DFT results

Formula  Symmetry  System  Theory  Remark  Result
CuF3  -  Br substituting for F in a sheet, 1 in 24  r²SCAN+D4  -  net spin magnetization integrated over the cell 16 Bohr magnetons; maximum site-projected spin moment 1.202 Bohr magnetons
VB  Pnma, orthorhombic  -  optB88-vdW  -  density of states within about 0.4 eV of the Fermi energy 0.306 states/eV per atom
Ge5C3  I-42m  -  rev-vdW-DF2  -  E_form 0.54 eV/atom
Gd4RhIn  F-43m  -  MACE-MPA-0 (machine-learned potential)  -  E_form -0.52 eV/atom
CaLa2Zn  Immm, orthorhombic  -  HSE06  doubtful: it includes the strain energy of another functional's geometry  E_form -0.10 eV/atom
ordered Hf0.5Ti0.5As0.5P0.5  P-3m1, trigonal  antimony substituting for arsenic (Sb_As), 1 in every 8 substituted  r2SCAN  -  density of states within about 0.4 eV of the Fermi energy 0.337 states/eV per atom
SnHg3S4  I-42m, tetragonal  indium substituting for tin (In_Sn), 1 in every 4 substituted  r2SCAN  -  energy of substitution -0.82 eV
ordered Ba0.5Ca0.5SnO3  Pmn2_1, orthorhombic  -  PBEsol  -  computed largest energy gap near the Fermi level 1.836 eV; computed electronic gap between occupied and empty levels 1.836 eV
half-Heusler NbCoGe  -  -  HSE06  -  bulk modulus K 206 GPa
ordered MoS1.75Te0.25  Cm, monoclinic  neutral sulfur monovacancy (V_S) (site 4 of 7), 24-site supercell  rVV10  -  computed electronic gap between occupied and empty levels 0.154 eV
ScBiSb2Te6  R3m, rhombohedral  hafnium substituting for bismuth (Hf_Bi), 1 in every 4 substituted  r²SCAN+D3(BJ)  -  net spin magnetization integrated over the cell 1 Bohr magnetons; maximum site-projected spin moment 0.320 Bohr magnetons
PtNi2Cu3 (11-20) surface  P-6m2, hexagonal  thickness t = 5.2 Å  r2SCAN  -  density of states within about 0.2 eV of the Fermi energy 0.663 states/eV per atom; spin polarisation near the Fermi level -49.24 %; maximum site-projected spin moment 0.763 Bohr magnetons
ordered Ta0.375Nb0.625P  Cm, monoclinic  bismuth substituting for phosphorus (Bi_P) (site 4 of 8), 1 in every 16 substituted  r²SCAN+SOC  doubtful: it includes the strain energy of another functional's geometry  energy of substitution 4.19 eV
In5Al  Cmmm, orthorhombic  -  r2SCAN  -  a-axis lattice constant 5.096 Å; lattice parameter b 13.30 Å; c 4.388 Å
CaLa2Ag6  P6/mmm  -  r²SCAN+SOC  -  density of states within about 0.2 eV of the Fermi energy 0.717 states/eV per atom
MoN  P6_3/mmc, hexagonal  rhodium substituting for molybdenum (Rh_Mo) (site 1 of 2), 1 in every 16 substituted  HSE06  -  energy of substitution 2.16 eV